With PBE, we obtain for Ba₃SrO₂Br₄ (space group Cm) (on the lattice of Ba3SrO2I4) (remark: doubtful) a harmonic mean of the directional hole effective masses of 5.001 m₀. Calculations on 2H delafossite CuInO₂ with r²SCANh yield a calculated bandgap energy of 1.45 eV. With PBEsol, we obtain for TiMoCo₂Si₂ (space group Pmn2₁) a calculated bandgap energy of 0.00 eV. With PBEsol, we obtain for zinc-blende CuCl (space group F-43m) (started as R3m) an energy difference ΔE with respect to the wurtzite phase of -0.64 meV per atom. With PBE+D3(BJ), we obtain for Ba3Si2 (space group P43212) an elastic tensor component C13 of 24.61 GPa, an elastic tensor component C33 of 62.72 GPa, an elastic tensor component C44 of 24.13 GPa, a Poisson's ratio (Hill) of 0.281, a longitudinal acoustic velocity (polycrystalline average) of 3.478 km s⁻¹ and an aggregate shear-wave velocity VS of 1.919 km s⁻¹. With PBE, we obtain for FeCoPtNi (space group Pmmm) (-2% uniaxial strain along [010]) a mean density of states in a window of roughly ±0.2 eV centred on EF of 0.672 states/eV per atom, a near-EF spin polarization of -38.80 % and a highest spin magnetic moment among all atomic sites of 2.877 μ_B. With PBEsol, we obtain for La₂VAlO₆ (space group P4/mmm) a mass density of 6.727 g/cm³, a mean distance to the closest neighbouring atom of 2.050 Å, a unit cell dimension a of 3.811 Å, a length of lattice vector c of 7.676 Å and an average nearest-neighbor distance at the 6-coordinate V site of 1.928 Å. Calculations on SiO₂ (space group P6₂22) with SCAN yield an electron band mass of 0.52 m₀. Measurements on SiO2 (amorphous) find an electron mass of 0.5 m_e (film, tunnelling effective mass, thermally grown thin oxide, Fowler-Nordheim tunnelling). Calculations on Nb₂Mo (space group P3̄m1) with PBEsol (remark: without LO-TO splitting) yield a highest optical phonon frequency at Γ of 211 1/cm. With PBEsol, we obtain for Ti₂Ru₄RhAl₃ (space group P4mm) an atomic volume of 13.6 Å³/atom. Calculations on pyrochlore AgTaO₃ (space group Fd3̄m) with r²SCAN yield an electron band mass of 0.45 m₀. Calculations on MgCdZn₄O₆ (space group Cm) (-2.4% uniaxial strain along [010]) with PBE yield an electron band mass of 0.16 m₀. Calculations on ScGa₂In₃N₆ (space group Cm) with PBEsol yield an atomic volume of 13.8 Å³/atom. Calculations on a two-dimensional crystal of Bi₂Te₃ (+2.25% biaxial strain in its plane) with r²SCAN yield an ionisation energy of 5.76 eV. With PET-OMat-S (machine-learned potential), we obtain for CrFeB₄ (space group P6̄m2) an atomic volume of 7.9 Å³/atom. Calculations on MgCd₃S₂Se₂ (space group Cm) with LDA yield an atomic volume of 25.3 Å³/atom.